Simulation summary

SiClI adsorbed on Ni/Si-terminated NiSi(111) / rev-vdW-DF2 (remark: the surface itself rearranges; a bond is so stretched that an adsorbate may be little more than its pieces; some starts fell apart, so it may be short-lived) / smallest bond length between Si of the adsorbate and Ni of the surface 2.25 Å / nearest-neighbour distance from adsorbate Si to surface Si 2.36 Å / smallest bond length between I of the adsorbate and Si of the surface 2.53 Å / adsorbate Cl–Si bond length 2.09 Å
SiH3N(CH3)2 adsorbed on Ni-terminated δ-Ni2Si(100) (axes b < a < c) precovered with 1.3 iPr-amd per nm², 1.57 nm² cell, iPr-amd: N,N'-diisopropylacetamidinate / rev-vdW-DF2 (remark: the surface itself rearranges; the layer rearranges into a higher form than its reference, and a lower one may exist) / smallest bond length between Si of the adsorbate and Ni of the surface 2.31 Å / smallest bond length between H of the adsorbate and Ni of the surface 1.51 Å / d_max(C-N) within the adsorbate 1.46 Å / adsorbate N–Si bond length 1.75 Å / d_max(Si-H) within the adsorbate 1.82 Å